Q: What does GGA-PBE give for tetragonal AgNaCl2 [P4/mmm]?
A: The ΔE_f is -1.15 eV atom⁻¹.

Task: estimate the PET-OMat-S (machine-learned potential) result for Au3Sb2Sn [Cmmm].
Answer: ΔE_f -0.02 eV atom⁻¹

Task: estimate the GGA-PBEsol result for trigonal W2SeTe3 [P3m1] (remark: doubtful: it includes the strain energy of another functional's geometry).
Answer: ΔE_f -0.20 eV atom⁻¹

Task: estimate the RPBE result for Ba2ScTaO6 [Pmm2] (remark: doubtful: it includes the strain energy of another functional's geometry).
Answer: ΔE_f -2.89 eV atom⁻¹

Task: estimate the MACE-MPA-0 (machine-learned potential) result for K3As5O9 [P31m].
Answer: ΔE_f -1.57 eV atom⁻¹

Task: estimate the MACE-MPA-0 (machine-learned potential) result for monoclinic Al3GaIn2Sb6 [Cm].
Answer: ΔE_f -0.14 eV atom⁻¹

Q: What does optB88-vdW give for trigonal TiSiC2 [P3m1] (remark: doubtful: it includes the strain energy of another functional's geometry)?
A: The ΔE_f is -0.20 eV atom⁻¹.

Task: estimate the GGA-PBEsol result for trigonal SnPdAuIn [P3m1].
Answer: ΔE_f -0.37 eV atom⁻¹

Q: What does rSCAN give for B2 SiRu?
A: The ΔE_f is -0.61 eV atom⁻¹.
Experiment gives SiRu (phase not stated) a formation enthalpy of -67 kJ/mol, or -0.347 eV/atom (298 K).

Q: What does LDA give for hexagonal AlTi4N3 [P63/mmc]?
A: The ΔE_f is -2.02 eV atom⁻¹.

Q: What does MACE-MPA-0 (machine-learned potential) give for monoclinic PtCo4Si10 [C2/m]?
A: The ΔE_f is -0.48 eV atom⁻¹.

Q: What does GGA-PBE give for Pb2ZrSnO6 [R3m] (remark: doubtful: it includes the strain energy of another functional's geometry)?
A: The ΔE_f is -1.89 eV atom⁻¹.

Task: estimate the GGA-PBE result for rhombohedral Ta2Li16N8O [R-3].
Answer: ΔE_f -0.95 eV atom⁻¹

Task: estimate the vdW-DF-C09 result for hexagonal PbCdTeSe [P-6m2].
Answer: ΔE_f -0.20 eV atom⁻¹

Q: What does LDA give for hexagonal PbC [P63/mmc]?
A: The ΔE_f is 1.95 eV atom⁻¹.

Q: What does PET-OMat-S (machine-learned potential) give for cubic PtMnSb [F-43m]?
A: The ΔE_f is -0.38 eV atom⁻¹.